{"compound": "Mg2CdZnO4", "space_group": "C2/m", "system": "-1% biaxial strain in the (100) plane", "method": "HSE06+D3(BJ)-ATM", "remark": "doubtful: it includes the strain energy of another functional's geometry", "strain energy [meV per atom]": -1.350}
{"compound": "Rb2MnC2O6", "space_group": "No. 43", "method": "PBE+U", "heat of formation [eV/atom]": -2.07}